crystal, symmetry, case, functional, volume [Å³/atom]
Fe₇Hf₂, C2/m, -, DFT (PBEsol), 13
ordered In₂Te₀.₅S₀.₅, Amm2, -, r2SCAN meta-GGA, 28
NbVMoAl, Ama2, -, r2SCAN meta-GGA, 15
Ba₂BiN₆Sc, P4/mmm, superlattice with a 1 + 1 repeat, r2SCAN meta-GGA, 16
BiIn₂NiPd, P3m1, -, MACE-MPA-0 (machine-learned potential), 21
AuBa₄CuPt₂, R3m, superlattice with a 2 + 2 repeat, DFT (PBEsol), 37
Ge4SPoTe2, Fmm2, -, DFT (PBEsol), 26
SiTaTi, P4/mbm, superlattice with a 1 + 1 repeat, HSE03, 16